First-principles data

DFT-PBEsol run on Cd5Se4Te in I-4m2 finished: directional harmonic mean hole mass ⟨1/m_h*⟩⁻¹ = 0.123 mₑ
vdW-DF run on Sr2ZrHfO6 in Amm2 (remark: doubtful) finished: directional harmonic mean hole mass ⟨1/m_h*⟩⁻¹ = 1.418 mₑ
DFT-r2SCAN run on Zn3V2O8 in Cmce, +2.4% biaxial strain in the (100) plane (remark: doubtful) finished: directional harmonic mean hole mass ⟨1/m_h*⟩⁻¹ = 1.536 mₑ
DFT (LDA) run on KLaZr2O6 in Amm2 finished: directional harmonic mean hole mass ⟨1/m_h*⟩⁻¹ = 1.374 mₑ
GFN1-xTB (tight binding) run on GeSi5N8 in Pm, -3% biaxial strain in (001), no Poisson relaxation finished: directional harmonic mean hole mass ⟨1/m_h*⟩⁻¹ = 1.879 mₑ, strain energy = 29.47 meV per atom, mean in-plane stress (negative in compression) = -14.41 GPa
DFT-PBEsol run on Sc5BN6 in P3m1 (remark: doubtful) finished: directional harmonic mean hole mass ⟨1/m_h*⟩⁻¹ = 2.779 mₑ
DFT (LDA) run on InGa2AlO6 in R3 (remark: doubtful) finished: directional harmonic mean hole mass ⟨1/m_h*⟩⁻¹ = 1.586 mₑ
SCAN run on SnGeS2 in Pmc21 finished: directional harmonic mean hole mass ⟨1/m_h*⟩⁻¹ = 0.560 mₑ
r2SCAN+D3(BJ) run on In5PAs4 in R3m (remark: doubtful: the gap is so narrow that the bands may be inverted) finished: directional harmonic mean hole mass ⟨1/m_h*⟩⁻¹ = 0.049 mₑ
DFT-PBEsol run on Ca2ZrTiO6 in P4/mmm (remark: doubtful) finished: directional harmonic mean hole mass ⟨1/m_h*⟩⁻¹ = 1.443 mₑ
DFT-PBE run on 2H-silicon carbide, biaxially strained by +1.5% in the (0001) plane finished: directional harmonic mean hole mass ⟨1/m_h*⟩⁻¹ = 0.592 mₑ, strain energy = 8.263 meV per atom, mean in-plane stress (negative in compression) = 8.186 GPa [observed: unstrained SiC (α, hexagonal, P63mc): hole mass = 1 m_e]
r2SCAN+D3(BJ) run on gray selenium, +3% biaxial strain in (0001), no Poisson relaxation finished: directional harmonic mean hole mass ⟨1/m_h*⟩⁻¹ = 0.473 mₑ, strain energy = 3.743 meV per atom, mean in-plane stress (negative in compression) = 0.669 GPa [observed: unstrained Se (trigonal, P3121): hole mass = 1.4 m_e (density-of-states)]
vdW-DF-cx run on Ga4TeSe3 in P3m1 finished: directional harmonic mean hole mass ⟨1/m_h*⟩⁻¹ = 0.157 mₑ
DFT (LDA) run on rock-salt RbH in Fm-3m, -3% biaxial strain in the (001) plane finished: directional harmonic mean hole mass ⟨1/m_h*⟩⁻¹ = 0.711 mₑ, strain energy = 6.082 meV per atom, mean in-plane stress (negative in compression) = -1.388 GPa
DFT-r2SCAN run on TaNbO5 in Pm, biaxially strained by -1% in the (001) plane (remark: doubtful) finished: directional harmonic mean hole mass ⟨1/m_h*⟩⁻¹ = 2.101 mₑ
r2SCAN+D3(BJ) run on Mg2CaHgO4 in R3m, pressurized to 10 GPa (remark: doubtful) finished: directional harmonic mean hole mass ⟨1/m_h*⟩⁻¹ = 1.514 mₑ